First-principles data

We ran rev-vdW-DF2//r²SCAN+rVV10 on the etch step (*Si)SiH2(OH) → *Si(OH) + SiH2(g) (SiH2 leaving) on mono-H-terminated Si(111), one H per top-layer Si (A = 1.15 nm² per surface cell) (remark: r2SCAN+rVV10 missed its lab check on barriers; a structure isn't fully relaxed; the products lie above the transition state; the saddle covers only part of the step) and found that its overall activation barrier including product desorption (maximum energy increase from any state to a subsequent one) is 2.84 eV.